| crystal | space group | theory | calculated E_g^dir − E_g (mBJ) [eV] |
|---|---|---|---|
| monoclinic Hg2CsBr5 | P2_1/m | mBJ | 0.06 |
| orthorhombic NiRb2P2 | Cmcm | mBJ | 0.11 |